With revTPSS, we obtain for Ag2Ir4Cd5Mg (I4/mmm) a density of states within about 0.4 eV of the Fermi level of 0.541 states/eV per atom.

With MS2, we obtain for Cd2KRbCl4Br2 (I4/mmm) a mean electron mass of 0.24 electron masses.